{"formula": "Y3Zn2Al7", "sg": "R-3m, rhombohedral", "case": "neutral yttrium vacancy (VY) (20-fold site), 48-atom cell, from the pure elements", "xc": "r2SCAN", "defect formation energy [eV]": 2.7}
{"formula": "Heusler HfCo2Ga", "case": "neutral cobalt on the hafnium site (CoHf), 32-atom cell, from the pure elements", "xc": "PBEsol", "defect formation energy [eV]": 2.3}
{"formula": "Bi3Te2Se", "sg": "P-3m1, trigonal", "case": "neutral tellurium vacancy (VTe) (site 2 of 2), 36-atom cell, from the pure elements", "xc": "optB88-vdW", "remark": "doubtful: it includes the strain energy of another functional's geometry", "defect formation energy [eV]": 1.6}
{"formula": "Zr8Ga4CN3", "sg": "P-3m1", "case": "neutral Ga vacancy (site 2 of 2), 48-atom cell, from the pure elements", "xc": "r2SCAN+SOC", "defect formation energy [eV]": 2.8}
{"formula": "ZrNbB2", "sg": "Amm2, orthorhombic", "case": "neutral niobium on the zirconium site (NbZr), 28-atom cell, from the pure elements", "xc": "PBEsol", "defect formation energy [eV]": -0.2}
{"formula": "Pb2CdSnSe4", "sg": "P2/m, monoclinic", "case": "neutral tin on the cadmium site (SnCd), 32-atom cell, from the pure elements", "xc": "SevenNet-0 (machine-learned potential)", "defect formation energy [eV]": 0.1}
{"formula": "Hf2TiS2Se4", "sg": "P3m1, trigonal", "case": "neutral sulfur on the selenium site (SSe) (site 1 of 4), 36-atom cell, from the pure elements", "xc": "r2SCAN+D3(BJ)", "defect formation energy [eV]": -0.3}
{"formula": "Sc6IrO12", "sg": "R-3, rhombohedral", "case": "neutral iridium interstitial (Ir(i)), 38-atom cell, from the pure elements", "xc": "TM", "remark": "doubtful: it includes the strain energy of another functional's geometry", "defect formation energy [eV]": 2.0}
{"formula": "Ga6AlAsSb6", "sg": "R3m, rhombohedral", "case": "neutral gallium vacancy (VGa) (site 6 of 6), 42-atom cell, from the pure elements", "xc": "r2SCAN", "defect formation energy [eV]": 2.7}
{"formula": "Hf2SnSb3", "sg": "P-4m2", "case": "neutral C interstitial, 24-atom cell, from the pure elements", "xc": "HSE06", "remark": "doubtful: it includes the strain energy of another functional's geometry", "defect formation energy [eV]": 1.6}
{"formula": "K2LiAlH6", "sg": "Fm-3m", "case": "neutral K vacancy, 40-atom cell, from the pure elements", "xc": "HSE06", "remark": "doubtful: it includes the strain energy of another functional's geometry", "defect formation energy [eV]": 3.8}
{"formula": "CdHg3Zn3Te7", "sg": "R3m, rhombohedral", "case": "neutral mercury on the zinc site (HgZn) (site 3 of 3), 42-atom cell, from the pure elements", "xc": "r2SCAN+D3(BJ)", "defect formation energy [eV]": 0.6}
{"formula": "In2GaAl3As6", "sg": "P31m, trigonal", "case": "neutral hydrogen in an interstitial position (H(i)), 36-atom cell, from the pure elements", "xc": "PET-OMat-S+D3(BJ) (machine-learned potential)", "defect formation energy [eV]": 1.2}
{"formula": "Ta4WRu3", "sg": "I4/mmm", "case": "neutral W vacancy, 32-atom cell, from the pure elements", "xc": "HSE06", "remark": "doubtful: it includes the strain energy of another functional's geometry", "defect formation energy [eV]": 1.7}
{"formula": "Sr2Ni4GeSi", "sg": "P-3m1, trigonal", "case": "neutral silicon on the nickel site (SiNi) (next to 3 Ge and 3 Ni), 32-atom cell, from the pure elements", "xc": "PBEsol", "defect formation energy [eV]": 0.0}
{"formula": "strontium hexafluorogermanate (SrGeF6)", "sg": "R-3, rhombohedral", "case": "neutral germanium vacancy (VGe), 32-atom cell, from the pure elements", "xc": "PBEsol", "defect formation energy [eV]": 14.4}
{"formula": "Mg4SnSb", "sg": "P4/mmm, tetragonal", "case": "neutral antimony on the tin site (SbSn), 48-atom cell, from the pure elements", "xc": "MS-PBEl", "remark": "doubtful: it includes the strain energy of another functional's geometry", "defect formation energy [eV]": 0.2}
{"formula": "Hf3GaC", "sg": "Cmcm, orthorhombic", "case": "neutral hafnium on the gallium site (HfGa), 30-atom cell, from the pure elements", "xc": "SCAN+rVV10", "remark": "doubtful: it includes the strain energy of another functional's geometry", "defect formation energy [eV]": 2.6}
{"formula": "MgZn2S2Se", "sg": "P3m1, trigonal", "case": "neutral magnesium vacancy (VMg) (next to 4 S), 48-atom cell, from the pure elements", "xc": "r2SCAN+D3(BJ)", "defect formation energy [eV]": 6.2}
{"formula": "Sc4CdZnO8", "sg": "F-43m", "case": "neutral Zn-on-Sc antisite, 28-atom cell, from the pure elements", "xc": "MACE-MPA-0 (machine-learned potential)", "defect formation energy [eV]": 6.3}
{"formula": "In2AlPAs2", "sg": "P3m1, trigonal", "case": "neutral indium vacancy (VIn) (site 3 of 4), 48-atom cell, from the pure elements", "xc": "PBEsol", "remark": "doubtful", "defect formation energy [eV]": 2.8}
{"formula": "In6Al2N5P3", "sg": "Cm", "case": "neutral In vacancy (site 6 of 6), 32-atom cell, from the pure elements", "xc": "MACE-MPA-0 (machine-learned potential)", "defect formation energy [eV]": 3.0}
{"formula": "In2Al6P5As3", "sg": "P3m1", "case": "neutral In-on-P antisite (site 5 of 5), 48-atom cell, from the pure elements", "xc": "LDA", "remark": "doubtful: it includes the strain energy of another functional's geometry", "defect formation energy [eV]": 3.6}
{"formula": "Nb2CrRuN2", "sg": "P4mm, tetragonal", "case": "neutral ruthenium on the chromium site (RuCr), 24-atom cell, from the pure elements", "xc": "PBEsol", "defect formation energy [eV]": 0.8}